Computed values

1. Ba3Mg2Au4Ga2 intermetallic (P-3m1): DFT (r2SCAN) absorptive part of the interband relative permittivity at 3 eV 3.1, absorptive part of the interband relative permittivity at 5 eV 5.8
2. Sc3GaO (P63/mmc): DFT (r2SCAN) absorptive part of the interband relative permittivity at 3 eV 11, absorptive part of the interband relative permittivity at 5 eV 8.9
3. Y3RuZn2 intermetallic (P4/mmm): DFT (r2SCAN) absorptive part of the interband relative permittivity at 3 eV 9.5, absorptive part of the interband relative permittivity at 5 eV 8.5
4. YRh3Si2 (P6/mmm): DFT (r2SCAN) absorptive part of the interband relative permittivity at 3 eV 9.3, absorptive part of the interband relative permittivity at 5 eV 6.1
5. manganese tantalum silicide (Mn2TaSi) (Fm-3m): DFT (r2SCAN) absorptive part of the interband relative permittivity at 3 eV 32, absorptive part of the interband relative permittivity at 5 eV 12
6. cerium rhodium lead hydride (CeRhPbH2) (P6_3/mmc): DFT (r2SCAN) absorptive part of the interband relative permittivity at 0.5 eV 35, absorptive part of the interband relative permittivity at 0.75 eV 24, absorptive part of the interband relative permittivity at 1 eV 22, absorptive part of the interband relative permittivity at 1.25 eV 17, absorptive part of the interband relative permittivity at 1.5 eV 12, absorptive part of the interband relative permittivity at 2 eV 7.3
7. Y2Rh3Zn (R-3m): DFT (r2SCAN) absorptive part of the interband relative permittivity at 0.5 eV 46, absorptive part of the interband relative permittivity at 0.75 eV 47, absorptive part of the interband relative permittivity at 1 eV 41, absorptive part of the interband relative permittivity at 1.25 eV 36, absorptive part of the interband relative permittivity at 1.5 eV 32, absorptive part of the interband relative permittivity at 2 eV 24
8. Sc4Ni3Ga intermetallic (R-3m): DFT (r2SCAN) absorptive part of the interband relative permittivity at 3 eV 12, absorptive part of the interband relative permittivity at 5 eV 9.7
9. La3Cu2Zn3 intermetallic (Cmcm): DFT (r2SCAN) absorptive part of the interband relative permittivity at 3 eV 7.9, absorptive part of the interband relative permittivity at 5 eV 5.2
10. ScRuCuGa (F-43m): DFT (r2SCAN) absorptive part of the interband relative permittivity at 0.5 eV 43, absorptive part of the interband relative permittivity at 0.75 eV 55, absorptive part of the interband relative permittivity at 1 eV 30, absorptive part of the interband relative permittivity at 1.25 eV 12, absorptive part of the interband relative permittivity at 1.5 eV 12, absorptive part of the interband relative permittivity at 2 eV 12
11. TaSbSe4 (C2/m): r2SCAN+rVV10 absorptive part of the interband relative permittivity at 3 eV 8.1, absorptive part of the interband relative permittivity at 5 eV 12
12. palladium platinum germanide (Pd6PtGe) (Cmmm): DFT (r2SCAN) absorptive part of the interband relative permittivity at 3 eV 13, absorptive part of the interband relative permittivity at 5 eV 5.7